DFT results

r2SCAN+rVV10 predicts that the reaction GaCH3(g) + H* → GaH(CH3)* (insertion in a surface bond) at a surface Si atom on Si(001)-2×1 with H termination (computational cell spanning 2.36 nm^2) has an outward dipole moment of the cell at the transition state relative to the unreacted surface of 0.23 e Å, a Hirshfeld charge on the reacting Si atom in the transition state of 0.01 e, a Hirshfeld charge on the reacting H atom in the transition state of -0.11 e, a Hirshfeld charge on the reacting Ga atom in the transition state of 0.26 e and a change in the cell's outward dipole (with the products adsorbed, from the surface before the step) of 0.11 e Å.

r2SCAN+rVV10 predicts that the etch step (*O)3SiF + H2O(g) → (*O)2SiF(OH) + *OH (H2O breaking the Si-O back bond) on amorphous SiO2 with 1.4 free OH per nm² (at the Si that starts bonded to F at 1.58, O at 1.62, O at 1.64 and O at 1.66 Å, whose 1.66 Å bond breaks, 1.45 nm² cell) (remark: one patch of a glass that a learned potential made; one site of one small amorphous model; the surface is metastable, as it has a lower form) has a change in outward dipole moment per cell from the initial surface to the adsorbed products of 0.07 e Å.